Computed values

Formula	Space group	System	Method	Remark	Result
smirnite (Bi2O2(TeO3))	-	interstitial O (O_{i})	r2SCAN+rVV10 with HSE06 band edges	further charges may be stable	transition level above valence band (0/-2) 1.88 eV; transition level below conduction band (0/-2) 1.26 eV
Y3InO6	R-3, no. 148	H interstitial (H_{i})	r2SCAN with HSE06 band edges	-	transition level above valence band (+1/-1) 3.60 eV; transition level below conduction band (+1/-1) 1.60 eV
ZrTaN	P4/nmm, no. 129	neutral vacant Zr site (Va_{Zr}), Zr-rich	DFT (r2SCAN)	-	formation energy 3.80 eV
monoclinic HfO2	P21/c	La on Hf's site next to Y on Hf's site	hybrid DFT (HSE06)	the host may rearrange around La_Hf–Y_Hf(+1); a lower state of La_Hf–Y_Hf(+1) may be missing	net spin moment (charge +1) 1 μB
AgCuInGaSe4	I-4, no. 82	-	r2SCAN+rVV10	-	computed least direct gap 0.33 eV
3C-SiC	-	complex formed by Al incorporated on the Si sublattice and O incorporated on the C sublattice (Al_{Si}–O_{C})	hybrid DFT (HSE06)	-	binding energy (positive if they attract) (Al_Si(-1) + O_C(+2) → Al_Si–O_C(+1)) 1.81 eV
rutile (TiO2)	-	Cu incorporated on the Ti sublattice (Cu_{Ti})	r2SCAN with HSE06 band edges	further charges may be stable	zero phonon line (electron capture at charge -1) 2.01 eV; relaxation energy (electron capture at charge -1) 0.66 eV; mean phonon energy (electron capture at charge -1) 79 meV; lower bound on the Huang Rhys factor (electron capture at charge -1) 8.3; classical barrier to nonradiative capture (electron capture at charge -1) 0.70 eV; emission peak if radiative (electron capture at charge -1) 1.36 eV
rutile GeO2	-	complex formed by Al incorporated on the Ge sublattice and Ga incorporated on the Ge sublattice (Al_{Ge}–Ga_{Ge})	hybrid DFT (HSE06)	the host may rearrange around Al_Ge–Ga_Ge(+1)	binding energy (positive if they attract) (Fermi level at the valence band's top) 0.28 eV